According to r2SCAN, an H atom (neighbours Ga at 1.65 Å (which has 3 O), Zn at 1.70 Å (3 O); nearest O at 2.52 and 2.75 Å) at an O vacancy holding two H (charge +2; as one H on metal and a hydroxyl; the missing O was bonded to 1 In, 1 Ga and 2 Zn; nearest metals Ga at 1.9 Å, Zn at 2.1 Å, Zn at 2.5 Å, In at 2.6 Å and Ga at 3.5 Å) in a-InGaZnO4 (cooling rate 3 K/ps) (remark: such values missed their lab check, which had only other elements; a learned potential made the glass; includes a lasting rearrangement of the glass) has a quadrupolar coupling C_Q(²H) of 0.079 MHz and an electric-field-gradient (EFG) asymmetry η of 0.27.

According to LAK on r2SCAN geometries, an H atom (neighbours Ga at 1.61 Å (which has 3 O), Zn at 1.72 Å (3 O); nearest O at 2.68 and 2.80 Å) at an O vacancy holding two H (charge 0; as two H on metals; the missing O was bonded to 1 In, 1 Ga and 1 Zn; nearest metals Zn at 1.9 Å, Ga at 1.9 Å, In at 2.3 Å, Zn at 3.4 Å and Zn at 3.5 Å) in amorphous In-Ga-Zn-O (In:Ga:Zn = 5:1:6) (remark: such values missed their lab check, which had only other elements; a learned potential made the glass) has a quadrupolar coupling C_Q(²H) of 0.087 MHz and an electric-field-gradient (EFG) asymmetry η of 0.19.

According to r2SCAN, an H atom (neighbours Ga at 1.54 Å (which has 3 O); nearest O at 2.65 and 2.83 Å) at an O vacancy holding two H (charge 0; as two H on metals; the missing O was bonded to 1 In and 2 Ga; nearest metals Ga at 1.9 Å, In at 2.4 Å, In at 3.1 Å, Ga at 3.3 Å and Ga at 3.4 Å) in a-In-Ga-O (cation ratio In:Ga = 1:2) (remark: such values missed their lab check, which had only other elements; a learned potential made the glass; includes a lasting rearrangement of the glass) has a quadrupolar coupling C_Q(²H) of 0.079 MHz and an electric-field-gradient (EFG) asymmetry η of 0.09.

At the r2SCAN level, an H atom (neighbours In at 1.90 Å (which has 6 O), In at 2.01 Å (5 O); nearest O at 2.45 and 2.62 Å) at interstitial H (charge -1; as H on metal; nearest metals In at 1.9 Å, In at 2.0 Å, Zn at 3.1 Å, Zn at 3.2 Å and In at 3.3 Å) in amorphous In-Ga-Zn oxide (In:Ga:Zn = 2:1:2) (remark: such values missed their lab check, which had only other elements; a learned potential made the glass; the structure isn't a minimum in HSE06; usually not the lowest form at this charge) shows a quadrupolar coupling C_Q(²H) of 0.036 MHz and an electric-field-gradient (EFG) asymmetry η of 0.70.

According to LAK on r2SCAN geometries, an H atom (neighbours Ga at 1.68 Å (which has 4 O), In at 1.97 Å (5 O); nearest O at 2.51 and 2.56 Å) at an O vacancy holding two H (charge +2; as one H on metal and a hydroxyl; the missing O was bonded to 1 In and 2 Ga; nearest metals Ga at 2.0 Å, In at 2.0 Å, Ga at 2.5 Å, Zn at 3.5 Å and Ga at 3.5 Å) in amorphous In-Ga-Zn oxide (In:Ga:Zn = 2:3:1) (remark: such values missed their lab check, which had only other elements; a learned potential made the glass) has a quadrupolar coupling C_Q(²H) of 0.067 MHz and an electric-field-gradient (EFG) asymmetry η of 0.25.

According to r2SCAN, an H atom (neighbours Ga at 1.78 Å (which has 5 O), In at 2.02 Å (5 O); nearest O at 2.44 and 2.45 Å) at interstitial H (charge -1; as H on metal; nearest metals Ga at 1.8 Å, In at 2.0 Å, In at 2.7 Å, In at 3.0 Å and Ga at 3.0 Å) in amorphous In-Ga-Zn-O (In:Ga:Zn = 2:2:1) (remark: such values missed their lab check, which had only other elements; a learned potential made the glass; usually not the lowest form at this charge; the sign means little, as η is near 1) has a quadrupolar coupling C_Q(²H) of 0.034 MHz and an electric-field-gradient (EFG) asymmetry η of 0.99.

At the LAK on r2SCAN geometries level, an H atom (neighbours Ga at 1.54 Å (which has 3 O), Ga at 1.86 Å (4 O); nearest O at 2.27 and 2.43 Å) at interstitial H (charge -1; as H on metal; nearest metals Ga at 1.5 Å, Ga at 1.9 Å, Ga at 2.9 Å, Ga at 3.2 Å and Ga at 3.3 Å) in non-crystalline Ga2O3 (remark: such values missed their lab check, which had only other elements; a learned potential made the glass; usually not the lowest form at this charge) shows a quadrupolar coupling C_Q(²H) of 0.100 MHz and an electric-field-gradient (EFG) asymmetry η of 0.16.

According to LAK on r2SCAN geometries, an H atom (neighbours Ga at 1.78 Å (which has 4 O), In at 2.03 Å (5 O); nearest O at 2.40 and 2.59 Å) at interstitial H (charge -1; as H on metal; nearest metals Ga at 1.8 Å, In at 2.0 Å, Zn at 2.5 Å, In at 3.1 Å and Ga at 3.2 Å) in amorphous In-Ga-Zn-O (In:Ga:Zn = 2:1:1) (remark: such values missed their lab check, which had only other elements; a learned potential made the glass; usually not the lowest form at this charge) has a quadrupolar coupling C_Q(²H) of 0.033 MHz and an electric-field-gradient (EFG) asymmetry η of 0.71.

According to HSE06 on r2SCAN geometries, an H atom (neighbours In at 1.85 Å (which has 4 O), Zn at 1.95 Å (4 O); nearest O at 2.60 and 2.79 Å) at an O vacancy holding one H (charge +1; as H on metal; the missing O was bonded to 1 In and 3 Zn; nearest metals Zn at 2.0 Å, In at 2.1 Å, Zn at 2.4 Å, Zn at 2.5 Å and Zn at 3.4 Å) in amorphous In-Ga-Zn-O (In:Ga:Zn = 3:1:2) (remark: such values missed their lab check, which had only other elements; a learned potential made the glass) has a quadrupolar coupling C_Q(²H) of 0.037 MHz and an electric-field-gradient (EFG) asymmetry η of 0.45.

According to HSE06 on r2SCAN geometries, an H atom (neighbours In at 1.87 Å (which has 4 O), In at 1.89 Å (4 O); nearest O at 2.31 and 2.34 Å) at an O vacancy holding one H (charge -1; as H on metal; the missing O was bonded to 3 In and 1 Ga; nearest metals Ga at 1.6 Å, In at 1.7 Å, In at 2.3 Å, In at 2.5 Å and Ga at 3.7 Å) in amorphous In-Ga-Zn-O (In:Ga:Zn = 3:2:1) (remark: such values missed their lab check, which had only other elements; a learned potential made the glass; it may ionize in a larger cell; metals trap two of the electrons, and in HSE06 such forms are almost never as stable as charge +1) has a quadrupolar coupling C_Q(²H) of 0.067 MHz and an electric-field-gradient (EFG) asymmetry η of 0.08.

According to r2SCAN, an H atom (neighbours Ga at 1.59 Å (which has 3 O), Zn at 1.81 Å (3 O), In at 2.39 Å (4 O); nearest O at 2.58 and 2.65 Å) at an O vacancy holding one H (charge -1; as H on metal; the missing O was bonded to 1 In, 1 Ga and 2 Zn; nearest metals In at 1.9 Å, Ga at 1.9 Å, Zn at 2.4 Å, Zn at 2.4 Å and Zn at 3.4 Å) in amorphous In-Ga-Zn oxide (In:Ga:Zn = 2:1:3) (remark: such values missed their lab check, which had only other elements; a learned potential made the glass; it may ionize in a larger cell; metals trap two of the electrons, and in HSE06 such forms are almost never as stable as charge +1) has a quadrupolar coupling C_Q(²H) of 0.076 MHz and an electric-field-gradient (EFG) asymmetry η of 0.38.

According to HSE06 on r2SCAN geometries, an H atom (of a hydroxyl; nearest O at 1.019 and 1.52 Å; its O has Ga at 1.85 Å (which has 4 O), Ga at 1.97 Å (5 O)) at interstitial H (charge -1; as a hydroxyl; nearest metals Ga at 2.5 Å, Ga at 2.5 Å, Ga at 2.7 Å, Ga at 3.0 Å and Ga at 3.1 Å) in a-In-Ga-O (cation ratio In:Ga = 1:5) (remark: such values missed their lab check, which had only other elements; a learned potential made the glass; metals trap two of the electrons, and in HSE06 such forms are almost never as stable as charge +1; includes a lasting rearrangement of the glass) has a quadrupolar coupling C_Q(²H) of 0.153 MHz and an electric-field-gradient (EFG) asymmetry η of 0.16.

According to r2SCAN, an H atom (of a hydroxyl; nearest O at 0.975 and 2.15 Å; its O has Zn at 2.02 Å (which has 4 O), In at 2.30 Å (5 O), In at 2.55 Å (6 O)) at interstitial H (charge -1; as a hydroxyl; nearest metals Zn at 2.6 Å, In at 2.6 Å, Zn at 3.0 Å, In at 3.0 Å and In at 3.2 Å) in amorphous In-Ga-Zn oxide (In:Ga:Zn = 5:1:3) (remark: such values missed their lab check, which had only other elements; a learned potential made the glass; it may ionize in a larger cell; metals trap two of the electrons, and in HSE06 such forms are almost never as stable as charge +1; includes a lasting rearrangement of the glass) has a quadrupolar coupling C_Q(²H) of 0.272 MHz and an electric-field-gradient (EFG) asymmetry η of 0.02.

At the LAK on r2SCAN geometries level, an H atom (neighbours Ga at 1.60 Å (which has 3 O), Zn at 1.80 Å (3 O); nearest O at 2.75 and 2.75 Å) at interstitial H (charge -1; as H on metal; nearest metals Ga at 1.6 Å, Zn at 1.8 Å, Ga at 2.9 Å, Ga at 3.2 Å and Zn at 3.2 Å) in amorphous Ga-Zn oxide (Ga:Zn = 2:1) (remark: such values missed their lab check, which had only other elements; a learned potential made the glass; usually not the lowest form at this charge; includes a lasting rearrangement of the glass) shows a quadrupolar coupling C_Q(²H) of 0.067 MHz and an electric-field-gradient (EFG) asymmetry η of 0.48.

At the LAK on r2SCAN geometries level, an H atom (of a hydroxyl; nearest O at 0.985 and 1.67 Å; its O has Zn at 1.97 Å (which has 4 O), Zn at 2.17 Å (5 O), Zn at 2.37 Å (5 O)) at interstitial H (charge -1; as a hydroxyl; nearest metals Zn at 2.3 Å, Zn at 2.4 Å, Zn at 2.5 Å, Zn at 2.7 Å and Zn at 2.9 Å) in a-In-Zn-O (cation ratio In:Zn = 1:3) (remark: such values missed their lab check, which had only other elements; a learned potential made the glass; it may ionize in a larger cell; metals trap two of the electrons, and in HSE06 such forms are almost never as stable as charge +1; includes a lasting rearrangement of the glass) shows a quadrupolar coupling C_Q(²H) of 0.227 MHz and an electric-field-gradient (EFG) asymmetry η of 0.03.

According to HSE06 on r2SCAN geometries, an H atom (neighbours In at 1.92 Å (which has 4 O), In at 2.02 Å (4 O); nearest O at 2.67 and 2.75 Å) at an O vacancy holding one H (charge -1; as H on metal; the missing O was bonded to 3 In; nearest metals In at 2.0 Å, In at 2.0 Å, In at 2.2 Å, In at 3.3 Å and In at 3.8 Å) in amorphous In-Zn oxide (In:Zn = 2:1) (remark: such values missed their lab check, which had only other elements; a learned potential made the glass; the structure isn't a minimum in HSE06; it may ionize in a larger cell; metals trap two of the electrons, and in HSE06 such forms are almost never as stable as charge +1; includes a lasting rearrangement of the glass) has a quadrupolar coupling C_Q(²H) of 0.058 MHz and an electric-field-gradient (EFG) asymmetry η of 0.11.